{"compound": "reaction Rh(acac)(cod)* → Rh(cod)* + acac* on Rh(211) precovered with 5.6 CH3 per nm²", "system": "1.78 nm² cell, acac: acetylacetonate, cod: 1,5-cyclooctadiene", "method": "rev-vdW-DF2", "remark": "this method missed its lab check on clean surfaces' barriers; the barrier may be too high, as the path starts above the reactants' lowest state; DFT didn't follow the whole path", "activation energy from the adsorbed reactant [eV]": 0.31, "apparent activation energy relative to the gas-phase reactant [eV]": -0.66}